We ran r²SCAN on MoRhCu [No. 44] and found that its Drude plasma frequency is 5.51 eV, its root-mean-square Fermi velocity is 5.14 ×10⁵ m/s, its ρ0λ product is 8.86 ×10⁻¹⁶ Ω m², its smallest principal plasma frequency is 4.18 eV, its plasma frequency along the direction where it is highest is 6.51 eV and its product of resistivity and electron mean free path along the most favourable axis is 6.48 ×10⁻¹⁶ Ω m².

When MgNi4P2 [No. 136] is calculated with r²SCAN, the Drude plasma frequency is 3.71 eV, the root-mean-square Fermi velocity is 3.80 ×10⁵ m/s, the ρ0λ product is 15.2 ×10⁻¹⁶ Ω m², the smallest principal plasma frequency is 3.35 eV, the plasma frequency along the direction where it is highest is 4.35 eV and the product of resistivity and electron mean free path along the most favourable axis is 12.2 ×10⁻¹⁶ Ω m².

When Ac3Cu2CoO9 [No. 164] is calculated with r2SCAN+U, the Drude plasma frequency is 1.41 eV, the root-mean-square Fermi velocity is 3.92 ×10⁵ m/s, the ρ0λ product is 113 ×10⁻¹⁶ Ω m², the smallest principal plasma frequency is 1.38 eV, the plasma frequency along the direction where it is highest is 1.46 eV and the product of resistivity and electron mean free path along the most favourable axis is 111 ×10⁻¹⁶ Ω m².

When Pd2PTe2 [No. 194] is calculated with r2SCAN+rVV10, the Drude plasma frequency is 4.97 eV, the root-mean-square Fermi velocity is 6.24 ×10⁵ m/s, the ρ0λ product is 13.2 ×10⁻¹⁶ Ω m², the smallest principal plasma frequency is 4.87 eV, the plasma frequency along the direction where it is highest is 5.16 eV and the product of resistivity and electron mean free path along the most favourable axis is 12.5 ×10⁻¹⁶ Ω m².

When La2Cu2Au [No. 12] is calculated with r²SCAN, the Drude plasma frequency is 3.13 eV, the root-mean-square Fermi velocity is 3.50 ×10⁵ m/s, the ρ0λ product is 18.9 ×10⁻¹⁶ Ω m², the smallest principal plasma frequency is 2.64 eV, the plasma frequency along the direction where it is highest is 3.63 eV and the product of resistivity and electron mean free path along the most favourable axis is 14.5 ×10⁻¹⁶ Ω m².

When Sr4CaYCu4Co2O14 [C2/m] is calculated with r2SCAN+U, the Drude plasma frequency is 1.33 eV, the root-mean-square Fermi velocity is 1.85 ×10⁵ m/s, the ρ0λ product is 64.8 ×10⁻¹⁶ Ω m², the smallest principal plasma frequency is 0.35 eV, the plasma frequency along the direction where it is highest is 1.62 eV and the product of resistivity and electron mean free path along the most favourable axis is 45.3 ×10⁻¹⁶ Ω m².

We ran r²SCAN on Ta3Nb3Ir2 [No. 155] and found that its Drude plasma frequency is 3.85 eV, its root-mean-square Fermi velocity is 5.03 ×10⁵ m/s and its ρ0λ product is 17.3 ×10⁻¹⁶ Ω m².

When Mg7Ag2 [No. 164] is calculated with r²SCAN, the Drude plasma frequency is 6.23 eV, the root-mean-square Fermi velocity is 10.0 ×10⁵ m/s, the ρ0λ product is 13.8 ×10⁻¹⁶ Ω m², the smallest principal plasma frequency is 5.55 eV, the plasma frequency along the direction where it is highest is 6.55 eV and the product of resistivity and electron mean free path along the most favourable axis is 12.8 ×10⁻¹⁶ Ω m².

We ran r²SCAN on MgGa2 [No. 65] and found that its Drude plasma frequency is 8.84 eV, its root-mean-square Fermi velocity is 12.8 ×10⁵ m/s, its ρ0λ product is 8.48 ×10⁻¹⁶ Ω m², its smallest principal plasma frequency is 8.63 eV, its plasma frequency along the direction where it is highest is 8.96 eV and its product of resistivity and electron mean free path along the most favourable axis is 8.30 ×10⁻¹⁶ Ω m².

When Mg2AgAu3 [No. 12] is calculated with r²SCAN, the Drude plasma frequency is 6.09 eV, the root-mean-square Fermi velocity is 10.2 ×10⁵ m/s, the ρ0λ product is 14.1 ×10⁻¹⁶ Ω m², the smallest principal plasma frequency is 5.76 eV, the plasma frequency along the direction where it is highest is 6.37 eV and the product of resistivity and electron mean free path along the most favourable axis is 12.7 ×10⁻¹⁶ Ω m².

When Ag4Zn5Al2 [No. 10] is calculated with r²SCAN, the Drude plasma frequency is 6.04 eV, the root-mean-square Fermi velocity is 9.89 ×10⁵ m/s, the ρ0λ product is 14.2 ×10⁻¹⁶ Ω m², the smallest principal plasma frequency is 5.86 eV, the plasma frequency along the direction where it is highest is 6.25 eV and the product of resistivity and electron mean free path along the most favourable axis is 13.6 ×10⁻¹⁶ Ω m².

When Sc4Mg5Zr4 [No. 87] is calculated with r²SCAN, the Drude plasma frequency is 2.30 eV, the root-mean-square Fermi velocity is 2.32 ×10⁵ m/s, the ρ0λ product is 24.2 ×10⁻¹⁶ Ω m², the smallest principal plasma frequency is 1.95 eV, the plasma frequency along the direction where it is highest is 2.86 eV and the product of resistivity and electron mean free path along the most favourable axis is 17.0 ×10⁻¹⁶ Ω m².